Y3BiO6 (P-1, no. 2) | r²SCAN+rVV10 | volume 15.2 Å³/atom
AuMoN (P4/nmm) | DFT (r2SCAN) | volume 13.9 Å³/atom
Pt5Cd4In8 (Amm2, no. 38) | DFT (r2SCAN) | volume 22.7 Å³/atom
Sr4ZnO5 (Pnma) | DFT (r2SCAN) | volume 16.3 Å³/atom